Calculations on a Ga atom (bonded to 5 O; 2.93 Å from the defect) at interstitial H (charge -1; as H on metal; nearest metals Zn at 1.7 Å, Ga at 1.8 Å, Zn at 2.7 Å, Ga at 2.9 Å and Zn at 3.0 Å) in amorphous InGaZnO4 with DFT-r2SCAN (remark: such values missed their lab check; a learned potential made the glass; usually not the lowest form at this charge) yield a quadrupole coupling C_Q of ⁷¹Ga of 16.1 MHz and a field-gradient asymmetry η of 0.27.